DFT results

| Crystal | Space group | System | Functional | Remark | Result |
|---|---|---|---|---|---|
| monoclinic Co5FeNi2Ru2 | No. 8 | - | PBEsol+DMFT | - | largest long-lived d-shell local moment in the paramagnetic state 1.053 μB; maximum instantaneous local moment of a d shell 2.090 μB; quasiparticle mass enhancement 1.896 |
| Ni | R-3m | neutral Ni vacancy (site 1 of 2), 27-atom cell | HISS | doubtful: the run may have ended in a false, metastable or unconverged electronic or spin state | mean density of states in a window of roughly ±0.4 eV centred on EF 0.229 states/eV per atom; spin polarization near the Fermi level -11.36 %; total spin moment per cell 23.48 μB; max. atomic spin moment ms 0.992 μB |
| CoTeS2 | R-3m | neutral Co-on-S antisite, 28-atom cell | DFT-PBEsol | - | mean density of states in a window of roughly ±0.4 eV centred on EF 0.512 states/eV per atom |
| orthorhombic CoFe2Ni3 | No. 65 | (010) face, 5.2 Å thick film | DFT-PBEsol | - | surface energy per unit area 2.7 J m⁻² |
| orthorhombic InMg5 | No. 38 | (100) face, 8.1 Å thick film | hybrid DFT (HSE06) | - | calculated band gap 0.0 eV |
| orthorhombic Ag2CdGeS4 | No. 31 | Bi dopant on a Cd site, substitution level 1/4 | DFT-PBEsol | doubtful: the moment doesn't fit the electron count, so bands are partly filled on this k-mesh | total spin moment per cell 0.800 μB; max. atomic spin moment ms 0.160 μB |
| hexagonal Al3AuPt2Zr3 | No. 189 | (10-10) face, 17.7 Å thick film | r2SCAN+SOC | - | work function φ 3.6 eV |
| CaLa2Zn | P4mm | (110) surface, 7.7 Å film | r2SCAN+SOC | - | surface energy per unit area 0.7 J m⁻² |
| tetragonal Ga2NbV2 | No. 127 | - | SOGGA11 | - | mean density of states in a window of roughly ±0.4 eV centred on EF 0.622 states/eV per atom |
| monoclinic Ga3LaZn | No. 11 | (001) face, 5.7 Å thick film | hybrid DFT (HSE06) | doubtful | work function φ 3.6 eV |
| mullite-type Bi2Fe4O9 | - | S dopant on an O site (site 3 of 4), substitution level 1/18 | PBEsol+DMFT | not the ground state | largest long-lived d-shell local moment in the paramagnetic state 4.726 μB; maximum instantaneous local moment of a d shell 4.751 μB |
| tetragonal BaIn3Sr2 | No. 123 | (101) face, 7.7 Å thick film | r2SCAN+SOC | - | work function φ 2.9 eV |
| monoclinic F8Ni2Pt | No. 12 | (001) face, 4.2 Å thick film | LDA+U | not the ground state | magnetic moment 0.4 Bohr magnetons per atom |
| titanium monoselenide | - | thin (11-20)-oriented layer, around 8 Å in thickness | rev-vdW-DF2 | - | work function φ 4.0 eV |
| orthorhombic AsBa4Br5 | No. 71 | (100) face, 4.9 Å thick film | HSE03 | - | calculated band gap 2.1 eV |
| orthorhombic CoFe2Sn3 | No. 65 | Pd dopant on a Co site, substitution level 1/6 | DFT (r2SCAN) | - | energy of substitution -0.6 eV |